First-principles data

Crystal & System & Method & Remark & ΔE$_{seg}$ for the lowest-energy segregation site, bulk NiSi substitutional reference (negative = attractive) [eV] \\
\hline
Si-site Mn at the (111) twin boundary in NiSi (MnP structure type) & one solute atom per 1.14 nm² & DFT-r2SCAN & not checked against measurements & 0.01 \\